- polar orthorhombic HfO2 (space group 29) with cation-site Tm at 12.5% and compensating O vacancies on 3.12% of the O sublattice, 0 GPa, one Hf28Tm4O62 quasirandom supercell, spatially uniform +P to −P switching, cross-plane oxygen motion through Pbcm: DFT-PBEsol (remark: the same calculation in r2SCAN+rVV10 missed its lab check; real films switch at far lower fields) forward-switching intrinsic E_c, from the steepest gradient of the energy–polarization path 25.8 MV/cm, E_c,int from the path's maximum slope, backward direction 29.7 MV/cm
- wurtzite GaN with Mg on 8.33% of the cation sites and Si on 8.33% of the cation sites, (0001) film at 0% biaxial strain, one quasi-random Ga40Mg4Si4N48 cell, uniform polarization reversal through the layered hexagonal structure: r2SCAN+rVV10 (remark: this method missed its lab check; real films switch at far lower fields) forward-switching intrinsic E_c, from the steepest gradient of the energy–polarization path 44.2 MV/cm, E_c,int from the path's maximum slope, backward direction 42.8 MV/cm
- wurtzite Zn0.67Mg0.33O with Si on 4.17% of the cation sites and compensating vacancies on 4.17% of the cation sites, stress-free, one quasi-random Zn28Mg16Si2O48 cell, uniform polarization reversal through the layered hexagonal structure: DFT (LDA) (remark: the same calculation in r2SCAN+rVV10 missed its lab check; real films switch at far lower fields) forward-switching intrinsic E_c, from the steepest gradient of the energy–polarization path 11.7 MV/cm, E_c,int from the path's maximum slope, backward direction 10.6 MV/cm
- polar Pca2₁ phase of HfO2 with 6.25 cat.% Sn, (001) film with ε_xx = ε_yy = -2% in the film plane, one Hf30Sn2O64 SQS supercell, homogeneous reversal via space group Pbcm, O atoms traversing the cation planes: DFT (LDA) (remark: the same calculation in r2SCAN+rVV10 missed its lab check; real films switch at far lower fields) forward-switching intrinsic E_c, from the steepest gradient of the energy–polarization path 22.6 MV/cm, E_c,int from the path's maximum slope, backward direction 22.2 MV/cm
- polar orthorhombic (Pca21) HfO2 with Li on 6.25% of the cation sites and compensating vacancies on 4.69% of the O sites, stress-free, one quasi-random Hf30Li2O61 cell, uniform polarization reversal through the tetragonal structure: DFT-r2SCAN (remark: the same calculation in r2SCAN+rVV10 missed its lab check; the tetragonal structure is distorted; real films switch at far lower fields) forward-switching intrinsic E_c, from the steepest gradient of the energy–polarization path 9.8 MV/cm, E_c,int from the path's maximum slope, backward direction 10.9 MV/cm
- Sc,Mo-codoped polar orthorhombic ZrO2 (Pca2₁) with 12.5% Sc and 6.25% Mo on the cation sites, zero stress, single Zr26Sc4Mo2O64 SQS cell, homogeneous polarization switching with polar and spacer layers interchanged: DFT-r2SCAN (remark: the same calculation in r2SCAN+rVV10 missed its lab check; another path to the same state is lower; real films switch at far lower fields) forward-switching intrinsic E_c, from the steepest gradient of the energy–polarization path 7.6 MV/cm, E_c,int from the path's maximum slope, backward direction 9.2 MV/cm
- polar orthorhombic HfO2 (space group 29) with cation-site Er at 6.25% and compensating O vacancies on 1.56% of the O sublattice, ε = -2% (biaxial), (111) film, Hf30Er2O63 SQS supercell, uniform P reversal along the tetragonal-mediated path: DFT-r2SCAN (remark: the same calculation in r2SCAN+rVV10 missed its lab check; real films switch at far lower fields) forward-switching intrinsic E_c, from the steepest gradient of the energy–polarization path 12.1 MV/cm, E_c,int from the path's maximum slope, backward direction 10.9 MV/cm
- polar orthorhombic ZrO2 (space group Pca2_1) with 3.12% of the cations replaced by Al and 1.56% of the anions replaced by Cl, 0 GPa, one Zr31AlO63Cl quasirandom supercell, spatially uniform +P to −P switching, cross-plane oxygen motion through Pbcm: DFT-PBEsol (remark: the same calculation in r2SCAN+rVV10 missed its lab check; real films switch at far lower fields) forward-switching intrinsic E_c, from the steepest gradient of the energy–polarization path 13.1 MV/cm, E_c,int from the path's maximum slope, backward direction 13.1 MV/cm
- Ba,Nb-codoped polar orthorhombic HfO2 (Pca2₁) with 3.12% Ba and 6.25% Nb on the cation sites, 0 GPa, one Hf29Nb2BaO64 quasirandom supercell, spatially uniform +P to −P switching, cross-plane oxygen motion through Pbcm: DFT-r2SCAN (remark: the same calculation in r2SCAN+rVV10 missed its lab check; real films switch at far lower fields) forward-switching intrinsic E_c, from the steepest gradient of the energy–polarization path 17.5 MV/cm, E_c,int from the path's maximum slope, backward direction 19.1 MV/cm
- (Mg, Zr)-codoped w-AlN with Mg on 8.33% and Zr on 8.33% of cation sites, ε = -1% (biaxial), (0001) film, Al40Mg4Zr4N48 SQS supercell, collective wurtzite-to-wurtzite inversion via the layered-hexagonal geometry: DFT-PBEsol (remark: the same calculation in r2SCAN+rVV10 missed its lab check; real films switch at far lower fields) forward-switching intrinsic E_c, from the steepest gradient of the energy–polarization path 30.5 MV/cm, E_c,int from the path's maximum slope, backward direction 29.9 MV/cm
- wurtzite-type ZnO containing Ce at 4.17% of cation sites and charge-balancing cation vacancies at 4.17% of cation sites, fully relaxed, one Zn44Ce2O48 SQS, uniform switching through the layered hexagonal (P6_3/mmc) structure: DFT-PBEsol (remark: the same calculation in r2SCAN+rVV10 missed its lab check; includes an atom's hop to another site; real films switch at far lower fields) forward-switching intrinsic E_c, from the steepest gradient of the energy–polarization path 18.0 MV/cm, E_c,int from the path's maximum slope, backward direction 18.0 MV/cm
- vacancy-compensated ZrO2:Al (space group Pca21, 12.5 at.% Al on a cation basis, 3.12% of O sites empty, dopants filling neighboring cation planes ⊥ c in turn), mechanically free Zr28Al4O62 cell, single-domain switching by way of Pbcm, oxygen traversing the cation layers: DFT-r2SCAN (remark: the same calculation in r2SCAN+rVV10 missed its lab check; the polar phase is strongly distorted; real films switch at far lower fields) forward-switching intrinsic E_c, from the steepest gradient of the energy–polarization path 15.5 MV/cm, E_c,int from the path's maximum slope, backward direction 15.5 MV/cm
- Si,Ce-codoped polar orthorhombic HfO2 (Pca2₁) with 3.12% Si and 3.12% Ce on the cation sites, zero stress, single Hf30SiCeO64 SQS cell, homogeneous polarization switching with polar and spacer layers interchanged: DFT (LDA) (remark: the same calculation in r2SCAN+rVV10 missed its lab check; another path to the same state is lower; real films switch at far lower fields) forward-switching intrinsic E_c, from the steepest gradient of the energy–polarization path 17.5 MV/cm, E_c,int from the path's maximum slope, backward direction 17.7 MV/cm
- (Sr, Zr)-codoped w-AlN with Sr on 4.17% and Zr on 4.17% of cation sites, fully relaxed, one Al44Sr2Zr2N48 SQS, uniform switching through the layered hexagonal (P6_3/mmc) structure: r2SCAN+rVV10 (remark: this method missed its lab check; real films switch at far lower fields) forward-switching intrinsic E_c, from the steepest gradient of the energy–polarization path 29.4 MV/cm, E_c,int from the path's maximum slope, backward direction 29.1 MV/cm
- polar orthorhombic ZrO2 (space group 29) with cation-site Be at 3.12% and compensating O vacancies on 1.56% of the O sublattice, (001) film with ε_xx = ε_yy = -2% in the film plane, one Zr31BeO63 SQS supercell, homogeneous reversal via space group Pbcm, O atoms traversing the cation planes: r2SCAN+rVV10 (remark: this method missed its lab check; real films switch at far lower fields) forward-switching intrinsic E_c, from the steepest gradient of the energy–polarization path 20.4 MV/cm, E_c,int from the path's maximum slope, backward direction 14.8 MV/cm
- polar orthorhombic HfO2 (space group 29) with cation-site Nd at 6.25% and compensating O vacancies on 1.56% of the O sublattice, ε = +2% (biaxial), (111) film, Hf30Nd2O63 SQS supercell, uniform P reversal along the tetragonal-mediated path: DFT (LDA) (remark: the same calculation in r2SCAN+rVV10 missed its lab check; the tetragonal structure is no minimum here, so the path may pass by others; real films switch at far lower fields) forward-switching intrinsic E_c, from the steepest gradient of the energy–polarization path 10.1 MV/cm, E_c,int from the path's maximum slope, backward direction 9.4 MV/cm
- As-doped wurtzite Al0.67Sc0.33N (8.33% anion substitution), fully relaxed, one Al32Sc16N44As4 SQS, uniform switching through the layered hexagonal (P6_3/mmc) structure: DFT-r2SCAN (remark: the same calculation in r2SCAN+rVV10 missed its lab check; real films switch at far lower fields) forward-switching intrinsic E_c, from the steepest gradient of the energy–polarization path 28.0 MV/cm, E_c,int from the path's maximum slope, backward direction 28.9 MV/cm
- Hf0.5Zr0.5O2 (Pca2₁), (101) film, -1% biaxial strain, Hf16Zr16O64 SQS cell, homogeneous polarization switching with polar and spacer layers interchanged: DFT-r2SCAN (remark: the same calculation in r2SCAN+rVV10 missed its lab check; real films switch at far lower fields) forward-switching intrinsic E_c, from the steepest gradient of the energy–polarization path 11.0 MV/cm, E_c,int from the path's maximum slope, backward direction 12.1 MV/cm
- (Mg, Si)-codoped w-AlN with Mg on 16.7% and Si on 16.7% of cation sites, ε = +1% (biaxial), (0001) film, Al32Mg8Si8N48 SQS supercell, collective wurtzite-to-wurtzite inversion via the layered-hexagonal geometry: DFT-r2SCAN (remark: the same calculation in r2SCAN+rVV10 missed its lab check; real films switch at far lower fields) forward-switching intrinsic E_c, from the steepest gradient of the energy–polarization path 35.7 MV/cm, E_c,int from the path's maximum slope, backward direction 35.9 MV/cm
- wurtzite ZnO with Li on 4.17% of the cation sites and compensating vacancies on 2.08% of the O sites, stress-free, one quasi-random Zn46Li2O47 cell, uniform polarization reversal through the layered hexagonal structure: DFT (LDA) (remark: the same calculation in r2SCAN+rVV10 missed its lab check; real films switch at far lower fields) forward-switching intrinsic E_c, from the steepest gradient of the energy–polarization path 18.8 MV/cm, E_c,int from the path's maximum slope, backward direction 18.2 MV/cm
- polar orthorhombic HfO2 (space group 29) with cation-site Y at 6.25% and compensating O vacancies on 1.56% of the O sublattice, (001) film with ε_xx = ε_yy = +1% in the film plane, one Hf30Y2O63 SQS supercell, homogeneous reversal via space group Pbcm, O atoms traversing the cation planes: r2SCAN+rVV10 (remark: this method missed its lab check; real films switch at far lower fields) forward-switching intrinsic E_c, from the steepest gradient of the energy–polarization path 18.1 MV/cm, E_c,int from the path's maximum slope, backward direction 17.6 MV/cm
- polar orthorhombic Hf0.5Zr0.5O2 (space group Pca2_1) with 12.5% of the cations replaced by Ta and 6.25% of the anions replaced by N, fully relaxed, one Hf14Zr14Ta4O60N4 SQS, uniform switching through the tetragonal P4_2/nmc structure: r2SCAN+rVV10 (remark: this method missed its lab check; the tetragonal structure is distorted; real films switch at far lower fields) forward-switching intrinsic E_c, from the steepest gradient of the energy–polarization path 14.6 MV/cm, E_c,int from the path's maximum slope, backward direction 14.4 MV/cm
- polar orthorhombic Hf0.5Zr0.5O2 (space group 29) with cation-site Sr at 3.12% and compensating O vacancies on 1.56% of the O sublattice, ε = -2% (biaxial), (001) film, Zr16Hf15SrO63 SQS supercell, uniform P reversal along the tetragonal-mediated path: DFT-PBEsol (remark: the same calculation in r2SCAN+rVV10 missed its lab check; real films switch at far lower fields) forward-switching intrinsic E_c, from the steepest gradient of the energy–polarization path 10.8 MV/cm, E_c,int from the path's maximum slope, backward direction 6.3 MV/cm
- (Zn, Zr)-codoped w-GaN with Zn on 16.7% and Zr on 16.7% of cation sites, ε = -2% (biaxial), (0001) film, Ga32Zn8Zr8N48 SQS supercell, collective wurtzite-to-wurtzite inversion via the layered-hexagonal geometry: DFT (LDA) (remark: the same calculation in r2SCAN+rVV10 missed its lab check; real films switch at far lower fields) forward-switching intrinsic E_c, from the steepest gradient of the energy–polarization path 38.4 MV/cm, E_c,int from the path's maximum slope, backward direction 37.9 MV/cm
- (Mg, Ta)-codoped w-GaN with Mg on 4.17% and Ta on 2.08% of cation sites, fully relaxed, one Ga45Mg2TaN48 SQS, uniform switching through the layered hexagonal (P6_3/mmc) structure: DFT-PBEsol (remark: the same calculation in r2SCAN+rVV10 missed its lab check; real films switch at far lower fields) forward-switching intrinsic E_c, from the steepest gradient of the energy–polarization path 35.9 MV/cm, E_c,int from the path's maximum slope, backward direction 36.0 MV/cm
- polar orthorhombic HfO2 (space group 29) with cation-site Be at 3.12% and compensating O vacancies on 1.56% of the O sublattice, (001) film, -2% biaxial strain, Hf31BeO63 SQS cell, homogeneous polarization switching with polar and spacer layers interchanged: r2SCAN+rVV10 (remark: this method missed its lab check; real films switch at far lower fields) forward-switching intrinsic E_c, from the steepest gradient of the energy–polarization path 15.2 MV/cm, E_c,int from the path's maximum slope, backward direction 16.3 MV/cm
- polar orthorhombic ZrO2 (space group Pca2_1) with 6.25% of the cations replaced by La and 3.12% of the anions replaced by F, fully relaxed, one Zr30La2O62F2 SQS, uniform switching through the tetragonal P4_2/nmc structure: r2SCAN+rVV10 (remark: this method missed its lab check; real films switch at far lower fields) forward-switching intrinsic E_c, from the steepest gradient of the energy–polarization path 8.1 MV/cm, E_c,int from the path's maximum slope, backward direction 7.4 MV/cm
- (Be, Hf)-codoped w-AlN with Be on 12.5% and Hf on 12.5% of cation sites, fully relaxed, one Al36Be6Hf6N48 SQS, uniform switching through the layered hexagonal (P6_3/mmc) structure: r2SCAN+rVV10 (remark: this method missed its lab check; real films switch at far lower fields) forward-switching intrinsic E_c, from the steepest gradient of the energy–polarization path 19.8 MV/cm, E_c,int from the path's maximum slope, backward direction 20.5 MV/cm
- polar orthorhombic ZrO2 (space group 29) with cation-site Ga at 6.25% and compensating O vacancies on 1.56% of the O sublattice, (111) film with ε_xx = ε_yy = +2% in the film plane, one Zr30Ga2O63 SQS supercell, homogeneous reversal via space group Pbcm, O atoms traversing the cation planes: DFT-PBEsol (remark: the same calculation in r2SCAN+rVV10 missed its lab check; real films switch at far lower fields) forward-switching intrinsic E_c, from the steepest gradient of the energy–polarization path 14.0 MV/cm, E_c,int from the path's maximum slope, backward direction 14.9 MV/cm
- polar Pca2₁ phase of Hf0.5Zr0.5O2 with 12.5 cat.% Ti, (001) film, +2% biaxial strain, Hf14Zr14Ti4O64 SQS cell, homogeneous polarization switching with polar and spacer layers interchanged: r2SCAN+rVV10 (remark: this method missed its lab check; the path passes a structure below both polar states; real films switch at far lower fields) forward-switching intrinsic E_c, from the steepest gradient of the energy–polarization path 28.4 MV/cm, E_c,int from the path's maximum slope, backward direction 21.6 MV/cm
- (Mg, Ti)-codoped w-AlN with Mg on 8.33% and Ti on 8.33% of cation sites, ε = +3% (biaxial), (0001) film, Al40Mg4Ti4N48 SQS supercell, collective wurtzite-to-wurtzite inversion via the layered-hexagonal geometry: r2SCAN+rVV10 (remark: this method missed its lab check; real films switch at far lower fields) forward-switching intrinsic E_c, from the steepest gradient of the energy–polarization path 15.4 MV/cm, E_c,int from the path's maximum slope, backward direction 14.5 MV/cm
- polar orthorhombic (Pca21) Hf0.75Zr0.25O2 with Ga on 6.25% of the cation sites and compensating vacancies on 1.56% of the O sites, stress-free, one quasi-random Hf23Zr7Ga2O63 cell, uniform polarization reversal through the tetragonal structure: r2SCAN+rVV10 (remark: this method missed its lab check; the tetragonal structure is distorted; real films switch at far lower fields) forward-switching intrinsic E_c, from the steepest gradient of the energy–polarization path 10.0 MV/cm, E_c,int from the path's maximum slope, backward direction 7.2 MV/cm